Computed values

2H-SiC(10-10) surface, 8.0 Å film with H-terminated surfaces by DFT-PBEsol → excess energy per unit surface area vs. the bulk and free H2 molecules -0.014 J/m²
zinc-blende SiGe in F-43m, (110) surface, 21.8 Å film, hydrogen-capped by MACE-MPA-0 (machine-learned potential) → excess energy per unit surface area vs. the bulk and free H2 molecules 0.155 J/m²
Ge2Si(100) surface in Pmn21, orthorhombic, 3.9 Å film with H-terminated surfaces by RPBE (remark: doubtful: it includes the strain energy of another functional's geometry) → excess energy per unit surface area vs. the bulk and free H2 molecules 0.247 J/m²
c-Si(111) surface, 15.7 Å film with H-terminated surfaces by DFT-PBEsol → excess energy per unit surface area vs. the bulk and free H2 molecules 0.135 J/m²
BC8 Ge(110) surface, 4.9 Å film with H-terminated surfaces by PBEsol+D3(BJ) (remark: doubtful: it includes the strain energy of another functional's geometry) → excess energy per unit surface area vs. the bulk and free H2 molecules 0.601 J/m²
Si2GeSn(11-20) surface in P3m1, trigonal, 6.2 Å film with H-terminated surfaces by DFT-PBE → excess energy per unit surface area vs. the bulk and free H2 molecules 0.205 J/m²
SnGe in P3m1, (11-20) surface, 4.3 Å film, hydrogen-capped by PET-MAD-S 1.6 (machine-learned potential) → excess energy per unit surface area vs. the bulk and free H2 molecules 0.432 J/m²
GeSi5(100) surface in Imm2, orthorhombic, 7.8 Å film with H-terminated surfaces by DFT-PBE → excess energy per unit surface area vs. the bulk and free H2 molecules 0.137 J/m²
SnSiGe2(11-20) surface in P3m1, trigonal, 8.2 Å film with H-terminated surfaces by DFT-PBEsol → excess energy per unit surface area vs. the bulk and free H2 molecules 0.250 J/m²
SnSi2Ge3 in P3m1, (11-20) surface, 4.1 Å film, hydrogen-capped by revPBE (remark: doubtful: it includes the strain energy of another functional's geometry) → excess energy per unit surface area vs. the bulk and free H2 molecules 0.123 J/m²
Sn2GeSi(11-20) surface in R3m, rhombohedral, 8.5 Å film with H-terminated surfaces by DFT-r2SCAN (remark: doubtful: it includes the strain energy of another functional's geometry) → excess energy per unit surface area vs. the bulk and free H2 molecules 0.113 J/m²
Ge3Si(11-20) surface in P3m1, trigonal, 6.0 Å film with H-terminated surfaces by DFT-PBE → excess energy per unit surface area vs. the bulk and free H2 molecules 0.282 J/m²